First-principles data

crystal  space group  functional  D(E) averaged from about 0.2 eV below to about 0.2 eV above EF [states/eV per atom]
Hf2Ti2Al3  #191  BLYP  0.580
Sr2Ag3Al  #8  HSE06  0.503